Simulation summary

Formula, Symmetry, Theory, Formation energy [eV/atom], measured
Co2MoAl, Fm-3m, DFT (r2SCAN), -0.2, -
nickel copper aluminum germanide (Ni12Cu2Al13Ge2), P-3m1, DFT (r2SCAN), -0.5, -
aluminum telluride (AlTe), R-3m, HSE06+D3, -0.4, -
potassium thallium tin oxide (KTlSn2O3), P213, DFT (r2SCAN), -1.3, -
Mg15Te4Se11, P21, DFT (r2SCAN), -1.4, -
yttrium platinum silicide (Y2PtSi6), Cmce, DFT (r2SCAN), -0.7, -
vanadium sulfide (V13S16), P-1, DFT (r2SCAN), -1.3, -
B1 TaC, -, DFT (r2SCAN), -0.7, "formation enthalpy = -143.6 kJ/mol, or -0.7442 eV/atom (298 K)"
Na4Hf3Ti9N16, Pm, DFT (r2SCAN), -1.6, -
lithium tungsten nitride (Li13W15N28), R-3, DFT (r2SCAN), -0.7, -
PrClF2, P21/m, r2SCAN+rVV10, -3.9, -
Li3MgMnAl3O8, R-3m, r2SCAN+U, -2.9, -